Simulation summary

Task: estimate the TPSS result for Mg$_{2}$Rh$_{6}$CaSr$_{3}$ [R3m, rhombohedral] (remark: doubtful: it includes the strain energy of another functional's geometry).
Answer: enthalpy of formation -0.2 eV/atom

Q: What does PBEsol give for Bi$_{2}$O$_{2}$S (bismuth oxysulphide) [Pnnm, orthorhombic]?
A: The enthalpy of formation is -1.0 eV/atom.

Q: What does PET-OMAD-S+D3(BJ) (machine-learned potential) give for TiAs$_{2}$S$_{6}$ [R3, rhombohedral]?
A: The enthalpy of formation is -0.4 eV/atom.

Q: What does SevenNet-l3i5 (machine-learned potential) give for BaPdF$_{6}$ (barium hexafluoropalladate(IV)) [Fm$\bar{3}$m, cubic]?
A: The enthalpy of formation is -2.3 eV/atom.

Task: estimate the r²SCAN result for Al$_{4}$InSbP$_{4}$ [Cm, monoclinic].
Answer: enthalpy of formation -0.5 eV/atom

Q: What does PBEsol give for Sn4GeS5 [R-3m]?
A: The enthalpy of formation is -0.4 eV/atom.

Q: What does vdW-DF3-opt1 give for SnGa$_{2}$ZnAs$_{4}$ [I$\bar{4}$2m, tetragonal]?
A: The enthalpy of formation is -0.3 eV/atom.

Q: What does MACE-MPA-0 (machine-learned potential) give for Mo$_{4}$Nb$_{3}$ [R3m, rhombohedral]?
A: The enthalpy of formation is -0.1 eV/atom.

Q: What does MS2 give for SnPbS$_{2}$ [P6$_{3}$mc, hexagonal] (remark: doubtful: it includes the strain energy of another functional's geometry)?
A: The enthalpy of formation is -0.3 eV/atom.

Task: estimate the vdW-DF3-opt1 result for CaHgC$_{4}$N$_{4}$S$_{4}$ [I$\bar{4}$, tetragonal].
Answer: enthalpy of formation -0.2 eV/atom

Task: estimate the r2SCAN+rVV10 result for Rh$_{2}$BaGeP [I4mm, tetragonal].
Answer: enthalpy of formation -1.0 eV/atom

Task: estimate the PBEsol result for ZrSrP$_{2}$O$_{8}$ [P$\bar{3}$m1, trigonal].
Answer: enthalpy of formation -2.9 eV/atom